Computed values

* Ag on ZnS(110): DFT (r2SCAN) interfacial energy per unit area (γ_int) 1.04 J m-2